formula	space group	method	small-sphere absorption in water over the 400–700 nm range [μm²/μm³]	small-sphere absorption in water over the 700–1350 nm range [μm²/μm³]
PtCuAuIn	I-4m2	r2SCAN	22	4.5
Mg₃Ag₅	Cmmm, no. 65	r2SCAN	19	1.1
FeB-type YPt	-	r2SCAN	15	7.1
La₃Rh₂Pt₂Ge₄	Immm, no. 71	r2SCAN	16	6.7
Ni₂CoGe	I4/mmm, no. 139	r2SCAN	17	3.7
V₃Cr₃B₄	Amm2, no. 38	r2SCAN	11	4.0
Ba₃Mg₂Ag₄Zn₂	P-3m1, no. 164	r2SCAN	32	5.2
Mg₃Pd₂Ga₇	R-3m, no. 166	r2SCAN	11	2.4
NiAuSn₄	P2₁/c, no. 14	r2SCAN	10	2.9
HfTa₄Nb	P-3m1, no. 164	r2SCAN	21	2.7
PtZn₄	I4/m, no. 87	r2SCAN	15	3.4
La₄Co₂Ag	Cmcm, no. 63	r2SCAN	18	4.4